Calculated properties

LiSr2(CN2)I3 [Fd-3m] by r²SCAN => number of electrons in occupied 2p states per C atom 1.9, occupied C 2p band center relative to the valence band maximum -4.33 eV, number of electrons in occupied 2p states per N atom 4.1, occupied N 2p band center relative to the valence band maximum -2.58 eV, number of electrons in occupied 5p states per I atom 5.7, occupied I 5p band center relative to the valence band maximum -1.31 eV
ScAl2Si [I4/mmm] by r²SCAN => mean ε2 over 800–2500 nm (interband only, no Drude term) 32
Cs2TlBiBr6 [P21/c] by r²SCAN+rVV10 => volume 39.7 Å³ per atom
Sr3NiIn3Ge2 [P-62m] by r²SCAN => enthalpy of formation -0.51 eV per atom
Tl2BeSnTe4 [I-42m] by r²SCAN+rVV10 => number of electrons in occupied 6s states per Tl atom 1.9, occupied Tl 6s band center relative to the valence band maximum -4.88 eV, number of electrons in occupied 6p states per Tl atom 1.1, number of electrons in occupied 5s states per Sn atom 1.4, occupied Sn 5s band center relative to the valence band maximum -7.78 eV, number of electrons in occupied 5p states per Sn atom 2.2
BiSb5 [Cc] by HSE06 => calculated band gap in the presence of spin-orbit coupling 0.00 eV
Sr2Au7Sb [P-4m2] by r²SCAN => electronic density of states N(EF) with SO coupling 0.30 per eV per atom
silver plumbite [C2/c] by r²SCAN => number of electrons in occupied 4d states per Ag atom 9.7, occupied Ag 4d band center relative to the valence band maximum -3.29 eV, number of electrons in occupied 6s states per Pb atom 1.7, occupied Pb 6s band center relative to the valence band maximum -6.32 eV, number of electrons in occupied 6p states per Pb atom 1.2, occupied Pb 6p band center relative to the valence band maximum -3.25 eV